First-principles data

Task: estimate the transition-state theory on ωB97M(2)//PBE0-D3(BJ) result for the gas-phase reaction Hf(MeCp)2Me(OMe) + H2O → Hf(MeCp)2Me(OH) + MeOH (remark: not checked against measurements; the barrier from the reactants' complex may be much higher).
Answer: lg(k′/s⁻¹) at 200 °C and 100 Pa coreactant partial pressure, pseudo-first-order -1.3, lg(k′/s⁻¹) at 300 °C and 100 Pa coreactant partial pressure, pseudo-first-order -0.8 and lg(k′/s⁻¹) at 400 °C and 100 Pa coreactant partial pressure, pseudo-first-order -0.5

Task: estimate the transition-state theory on ωB97M-V//PBE0-D3(BJ) result for the gas-phase reaction WCl6 + NH3 → WCl5(NH2) + HCl (remark: not checked against measurements; the barrier from the reactants' complex may be much higher).
Answer: lg(k′/s⁻¹) at 200 °C and 100 Pa coreactant partial pressure, pseudo-first-order -5.3, lg(k′/s⁻¹) at 300 °C and 100 Pa coreactant partial pressure, pseudo-first-order -3.8 and lg(k′/s⁻¹) at 400 °C and 100 Pa coreactant partial pressure, pseudo-first-order -2.8